BeZnS2 (P-4m2); r²SCAN; lattice constant a: 3.610 Å; lattice parameter c: 5.185 Å; crystal density: 3.404 g/cc; avg. NN distance rNN: 2.184 Å; minimum distance from Be to its nearest neighbors: 2.143 Å; distance from beryllium to the furthest atom in its first coordination sphere: 2.143 Å